According to r2SCAN meta-GGA, tetragonal ordered Sn0.5Si0.5O2 (space group I41/amd) has a formation energy of -2.3 eV per atom.
At the r2SCAN meta-GGA level, tetragonal CuHfSiP (space group P4/nmm) shows a net magnetic moment of 0.0 μB per atom.
According to r2SCAN meta-GGA, CsCl-type tin antimonide has a density of 7.37 g/cm³, an energy above competing phases of 288 meV/atom, a cohesive energy of 2.63 eV/atom and a states at Fermi level of 0.57 per eV per atom. In the lab, SnSb (phase not stated) shows a density of 6.94 g/cm³.
According to r2SCAN meta-GGA, tetragonal Au2SrSi2 (space group P4/nmm) has a net magnetic moment of 0.0 μB per atom.
According to r2SCAN meta-GGA, tetragonal VCaO2N (space group P4mm) has a net magnetic moment of 0.0 μB per atom.
At the r2SCAN meta-GGA level, cubic CuBa2H6 (space group Fm-3m) shows a volume of 14 Å³ per atom.
According to r2SCAN+rVV10, wurtzite gallium antimonide has a mean electron effective mass of 0.12 electron masses. In the lab, GaSb (F-43m) shows an electron mass of 0.042 m_e (averaged).
According to a calculation of effective masses (r2SCAN on HSE06's structure, without spin-orbit coupling), CaGaAlO4 (space group Imma) has a mean hole mass of 4.92 mₑ, a density-of-states mass of the electrons of 0.35 mₑ, an electron mass in the lightest direction of 0.32 mₑ, an electron mass in the heaviest direction of 0.40 mₑ, an electrons' distance to the next band at their edge of 2.37 eV and a density-of-states mass of the holes of 8.61 mₑ.